{"formula": "a free-standing (101) film of 8 cation layers cut from polar orthorhombic (Pca21) ZrO2", "case": "polar axis c, at +3% biaxial strain, bare", "xc": "HSE06 on r2SCAN+rVV10 geometries", "remark": "not checked against measurements; it may have no barrier to the lower form; only metastable", "electron potential energy in vacuum outside the positive polar surface minus that outside the negative one [eV]": -0.97}
{"formula": "β-Si3N4", "case": "H-C pair (H_i–C_Si), charge -1, Cs symmetry, local vibrational mode: the 2nd highest of 4 found about its light atoms, a bend or wag of H across its bond to C", "xc": "r2SCAN meta-GGA", "remark": "the defect has a further local mode, which wasn't calculated", "harmonic vibrational frequency shift on substituting ¹³C for the defect's ¹²C [cm-1]": -1.8, "harmonic wavenumber shift Δν for ¹⁵N-for-¹⁴N substitution at one nitrogen atom 1.48 Å from the defect's carbon [cm-1]": -1.3}